Within r2SCAN+rVV10, the (120) surface of Mn2Pd5Sn (Pbam) is found to have a γ_surf of 1.89 J/m^2.

Within r2SCAN+D4, Y2GeCl2 (R-3m) is found to have a net spin moment of 0.00 Bohr magnetons per atom.

ordered InSb0.5P0.5 (I-42d) was studied in DFT-HSE06, where its calculated minimum direct band gap equals 0.76 eV.

CrRh3 (Pm-3m) (gap: HSE06, wavelength: 365, period: 100, width: 30, height: 150) was studied in an index that was given by hand (remark: with an index that was given by hand), where its WGP ER (λ = 365 nm) equals 29.7 dB, its wire grid polarizer transmission (365 nm) equals 71 %, its film refractive index at 365 nm equals 1.91 and its 365 nm k value of the film equals 3.41.

Li5Cu(PO4)2(023) (Pm) was studied in DFT-r2SCAN, where its γ_surf equals 0.56 J/m^2.

Within r2SCANh, Ag2HgGeTeS3 (P1) is found to have a formation energy of -0.27 eV/atom.

Within r2SCAN+U, wurtz-stannite Cu2MgSiS4(010) is found to have a γ_surf of 0.27 J/m^2.

Rh6Zn5Ga (Cmmm) was studied in DFT-r2SCAN, where its volume per atom equals 13.3 Å^3/atom.

Within DFT-r2SCAN, Ta2MnB2 (P4/mbm) is found to have an incompressibility of 257 GPa.

Gd3FeO6 (Cmc2_1) was studied in DFT-r2SCAN, where its incompressibility equals 143 GPa.

Within r2SCAN+U, TlGdW2O8 (C2/c) is found to have a frequency of the softest optical mode at the Brillouin-zone center of 45 cm-1.

Within DFT-r2SCAN, ordered Ga1.75Al0.25O3(110) (P-1) is found to have an ionization potential of 7.25 eV.

ordered AlSb0.5P0.5 (P-4m2) was studied in HSEsol, where its total (electronic + ionic) dielectric constant equals 10.6.

TaTc (Pm-3m) was studied in isotropic Eliashberg theory in r2SCAN, where its isotropic Eliashberg Tc (r2SCAN) equals 0.0 K.

lanthanum monogermanide (LaGe) (Cmcm) was studied in anisotropic Eliashberg theory in r2SCAN, where its anisotropic Migdal–Eliashberg critical temperature Tc calculated with r²SCAN equals 0.9 K.

LiY4Mg3 (R-3m) was studied in DFT-r2SCAN, where its formation energy equals -0.04 eV/atom.

Within r2SCAN+rVV10, the (001) surface of (H3O)2TiF6 (P41212) is found to have a γ_surf of 0.11 J/m^2.

Within r2SCAN+U, BiCo2O6 (P-31m) is found to have an incompressibility of 192 GPa.

Within r2SCAN+rVV10, IrGeAs (P21/c) is found to have a volume per atom of 16.9 Å^3/atom.

Zr4Ir2N (Fd-3m) was studied in DFT-r2SCAN, where its calculated bandgap energy equals 0.00 eV.

Within DFT-r2SCAN, Zr3N4 (Pnma) is found to have a net spin moment of 0.00 Bohr magnetons per atom.

Within DFT-HSE06, Ca2AgGaTe4 (I-42m) is found to have a calculated minimum direct band gap of 2.23 eV.

GaCrO3 (R-3) (temperature: 600) was studied in r2SCAN+U, where its r2SCAN+U BTE 4ph share of heat-carrying phonon scattering at T = 600 K equals 8.6 % and its MFP above which phonons contribute half of κL at 600 K from the Boltzmann transport equation with r²SCAN+U equals 28.2 nm.

Sr5Bi3 (P63/mcm) was studied in r2SCAN+rVV10, where its formation energy equals -1.10 eV/atom.

Within r2SCAN+rVV10, Sn5Se6 (C2/m) is found to have a density of 5.96 g/cc, an E_hull (compound itself excluded from the hull) of 46 meV per atom, a cohesive energy of 3.47 eV/atom and a DOS(EF) of 0.33 per eV per atom.

Within r2SCAN, from the optical spectrum, Cs2Li2As (I4/mmm) is found to have a Drude plasma energy ħω_p of 1.72 eV.

ferroelectric lithium metatantalate was studied in MPB, on r2SCAN with the gap of HSE06, where its shortest wavelength with anomalous dispersion in a waveguide equals 605 nm.

LiBa2CuN2 (P4_2/mnm) was studied in r2SCAN+rVV10, where its net spin moment equals 0.00 Bohr magnetons per atom.

Within r2SCAN+rVV10, AgZn2InTe4 (I-42m) (temperature: 300, grain: 20) is found to have a c-axis κ_lat at 300 K from first-principles Boltzmann transport (r²SCAN) of 3.34 W m-1 K-1.

Within DFT-r2SCAN, NdRh2Pd4InB (P4mm) is found to have a volume per atom of 15.7 Å^3/atom.

BaMg2Bi2 (P-3m1) was studied in r2SCAN+rVV10, where its formation energy equals -0.79 eV/atom.

Within DFT-r2SCAN, CaLa2Ru6P6 (Immm) is found to have an incompressibility of 108 GPa.